{"formula": "zincblende gallium arsenide", "case": "W in an interstitial position (W_{i}), charge +1, spin 1/2, about C3v symmetry, nucleus: As with 4 Ga at 2.37 to 2.46 Å, 5.11 Å from the atom with the most spin", "xc": "r²SCAN on HSE06 geometries", "⁷⁵As nuclear quadrupole coupling constant [MHz]": 44.4, "Voronoi spin population of the atom [electrons]": 0.034}
{"formula": "wurtzite gallium nitride", "case": "As–Sc complex (AsN–ScGa), charge +2, spin 1, about Cs symmetry, nucleus: As with 3 Ga at 2.39 to 2.41 Å and 1 Sc at 2.52 Å, part of the defect and with the most spin", "xc": "PBEsol on HSE06 geometries", "⁷⁵As nuclear quadrupole coupling constant [MHz]": -209, "Voronoi spin population of the atom [electrons]": 0.610}